Calculated properties

Calculations on magnesium orthogermanate (Mg2GeO4) in I-42m, tetragonal with AM05 yield an enthalpy of formation of -2.17 eV per atom.
Calculations on CuGa2S4 in I-4, tetragonal with PBEsol yield an enthalpy of formation of -0.54 eV per atom.
With PBEsol, we obtain for CuGaSrZn in R3m, rhombohedral an enthalpy of formation of -0.25 eV per atom.
With PET-MAD-S 1.6+D3(BJ) (machine-learned potential), we obtain for CaBeSi in F-43m an enthalpy of formation of 0.03 eV per atom.
With MACE-MPA-0 (machine-learned potential), we obtain for Mn3Sn in Fm-3m, cubic (remark: not the ground state) an enthalpy of formation of 0.13 eV per atom.
Calculations on Al2In2Sc3Zr in I4mm, tetragonal with PBEsol yield an enthalpy of formation of -0.46 eV per atom.
Calculations on Ru3V in Pm-3m, cubic with r2SCAN yield an enthalpy of formation of -0.09 eV per atom.
Calculations on Cd3Ge3S2Se2Te2 in Cm with SG4 yield an enthalpy of formation of -0.28 eV per atom.